Computed values

At the optB88-vdW//r2SCAN+rVV10 level, the reaction Ru(cymene)(chd) → Ru(cymene)* + chd* (Ru(cymene)(chd) = (1,3-cyclohexadiene)(p-cymene)ruthenium) at a full inhibitor layer of acetic acid (bound by AcOH → C2H3O2* + ½ H2; 7.6 per nm²), less one molecule per cell, on pristine Ru(0001) (1.57 nm² periodic slab model) (remark: not checked against measurements; a surface atom is drawn up, over an unknown barrier; from a constrained structure, not a true saddle; its electronic state is in doubt) shows a ΔE‡ relative to the separated reactants of 6.40 eV, a reaction barrier from the adsorbed state of 7.13 eV and a transition-state energy difference between the inhibited and uninhibited surfaces (inhibited − uninhibited, each at its best site) of 8.46 eV. According to DFT (r2SCAN), polar orthorhombic (Pca21) HfO2 (clamped to the polar phase's (111) plane at +2% biaxial strain, in its own lowest orientation) (remark: not checked against measurements) has a shortest lattice parameter of the pseudocubic cell of 5.071 Å, a middle pseudocubic lattice parameter of 5.091 Å and a longest pseudocubic axis of 5.299 Å. At the PBE0-D3(BJ)//ωB97X-D3(BJ) level, the gas-phase ion-pair formation e⁻ + Al(EtCp)Me2 → AlMe2⁺ + EtCp⁻ + e⁻ (remark: not checked against measurements) shows a thermodynamic threshold (T = 0 K) of 7.85 eV. At the HSE06 on r2SCAN geometries level, an O atom (bonded to 2 Ga and 1 Zn; 3.03 Å from the defect) at an O vacancy (charge 0; the missing O was bonded to 1 In, 1 Ga and 2 Zn; nearest metals Ga at 1.4 Å, Zn at 1.4 Å, In at 2.5 Å, Zn at 2.7 Å and Zn at 3.4 Å) in amorphous phase of In-Ga-Zn-O with 1:3:2 cation stoichiometry (remark: such values missed their lab check; a learned potential made the glass) shows a C_Q(¹⁷O) of 4.72 MHz. At the ωB97M-V//ωB97X-D3(BJ) level, gaseous SbMe2 (name: dimethylantimony) shows a Sb 5p character of the orbital vacated on vertical ionization of 94 %, a H 1s character of the orbital vacated on vertical ionization of 5 % and an RMS radius of the orbital vacated by vertical ionization of 1.7 Å. According to PBEsol + Boltzmann transport, Mg$_{2}$Ni$_{3}$Si Laves phase (remark: the same calculation in r2SCAN missed its lab check) has an electron-phonon resistivity at 673 K along [100] of 55.7 μΩ cm, a ρ$_{c}$(673 K), phonon-limited of 16.2 μΩ cm and a phonon-limited electrical resistivity at 673 K, averaged over directions of 30.8 μΩ cm. According to DFT (LDA), polar orthorhombic (Pca21) ZrO2 with Ba on 6.25% of the cation sites and compensating vacancies on 3.12% of the O sites ((001) film at +2% biaxial strain, one quasi-random Zr30Ba2O62 cell) (remark: not checked against measurements) has a tr(ε^S)/3 (static, relative) of 28.2, an out-of-plane static dielectric constant at fixed strain of 30.3, an ε$_{∞}$ (mean) of 5.41, a static dielectric constant along the long a axis at fixed strain of 24.8, a static dielectric constant along b at fixed strain of 29.3 and a κ along the polar axis c (static, fixed strain) of 30.3. At the HSE06 on r2SCAN geometries level, an O atom (bonded to 2 In and 2 Zn; 3.32 Å from the defect) at an O vacancy (charge 0; the missing O was bonded to 2 In and 1 Zn; nearest metals Zn at 1.7 Å, In at 1.8 Å, In at 2.2 Å, Zn at 2.7 Å and Zn at 3.1 Å) in a-InGaZnO$_{4}$ (remark: such values missed their lab check; a learned potential made the glass; the sign means little, as η is near 1) shows a C_Q(¹⁷O) of 3.00 MHz. According to PBE0-D3(BJ)//ωB97X-D3(BJ), gaseous RhCl2Br⁻ (quartet, anion of: bromodichlororhodium) (remark: a ground state's spin is unsure) has an electronic energy of the S = 1/2 state relative to the S = 3/2 state of 0.08 eV. According to harmonic free energies on r2SCAN+rVV10//rev-vdW-DF2, an adlayer of atomic Cl on Sc/Si-terminated ScSi(010) (axes c < a < b) (1.16 nm² cell) (remark: not checked against measurements; rough, and ignores reactions; a lower bound, as no denser layer was counted) has an equilibrium θ under Cl$_{2}$ (10 Pa, 200 °C) of 10.3 per nm², an equilibrium θ under Cl$_{2}$ (10 Pa, 300 °C) of 10.3 per nm² and an equilibrium θ under Cl$_{2}$ (10 Pa, 400 °C) of 10.3 per nm². At the HSE06 + one-dimensional multiphonon theory level, a Li$_{In}$ center in indium phosphide (InP) (spin state with total moment 1 μB for defect charge -1 and 0 μB for defect charge -2) (remark: other routes probably dominate; such values missed their lab check badly, and real capture can be far faster) shows an electron trapping cross-section at 300 K, direct multiphonon mechanism, trap charge -1 before capture of 4.4e-20 cm², an electron trapping cross-section at 150 K, direct multiphonon mechanism, trap charge -1 before capture of 1.6e-22 cm², an electron trapping cross-section at 450 K, direct multiphonon mechanism, trap charge -1 before capture of 4.6e-19 cm², an electron capture coefficient C$_{n}$ at 300 K by direct multiphonon capture, initial charge state -1 of 1.8e-12 cm³/s and a thermal activation energy of σ$_{n}$ near 300 K, electron capture at q = -1 of 0.18 eV. At the HSE06 on r2SCAN geometries level, an O atom (bonded to 3 In; 3.09 Å from the defect) at an O vacancy (charge 0; the missing O was bonded to 4 In; nearest metals In at 1.6 Å, In at 1.8 Å, In at 2.2 Å, In at 2.5 Å and In at 3.6 Å) in a-In$_{2}$O$_{3}$ (remark: such values missed their lab check; a learned potential made the glass) shows a C_Q(¹⁷O) of -2.49 MHz.